Computed values

When MgZn3Ge4As8 [P1] (using the MgZn3Si4As8 cell parameters) is calculated with PET-OMat-S (machine-learned potential), the lowest q = 0 optical phonon frequency ν_opt (minus sign if imaginary) is 44.37 cm-1.
When Au2InAlS2Se2 [P1] is calculated with LDA (remark: doubtful: it includes the strain energy of another functional's geometry), the formation energy per atom is -0.4 eV/atom.
We ran LDA on CaRhNiSi2 [I-4m2] and found that its formation energy per atom is -0.9 eV/atom.
When TaNbAgCl12 [P1] is calculated with r2SCAN+D3(BJ), the volume is 25 Å³ per atom.